Q: What does r²SCAN+rVV10 give for 2H-MoS2 (P63/mmc) with Os on 4.17% of the Mo sites (7.7×10²⁰ cm⁻³) (bulk layered crystal, periodic array of neutral dopants, at the undoped r2SCAN+rVV10 lattice, site symmetry mm2) (remark: not checked against measurements)?
A: The mean radius R1 of the first coordination shell of Os is 2.379 Å, the shortest nearest-neighbour bond length at the osmium atom is 2.322 Å, the maximum Os–ligand bond length is 2.407 Å, the deviation of the osmium position from the ideal site is 0.27 Å, the average bond length of the replaced host atom before doping is 2.405 Å and the mean stress-free linear lattice strain is 0.033 %.